{"formula": "IrFe8", "sg": "I4/mmm", "xc": "DFT-r2SCAN", "remark": "doubtful: it relaxed to a cell whose proportions differ from the given one's by over 8%", "electronic density of states near the Fermi level (within about 0.4 eV) [states/eV per atom]": 0.682, "spin polarisation near the Fermi level [%]": -51.54, "highest spin moment of any atom [μB]": 2.940}
{"formula": "CaZn2GaAl", "sg": "I-4m2", "case": "substitutional Cd on the Zn site, 1/10 substitution", "xc": "BEEF-vdW", "electronic density of states near the Fermi level (within about 0.4 eV) [states/eV per atom]": 0.349}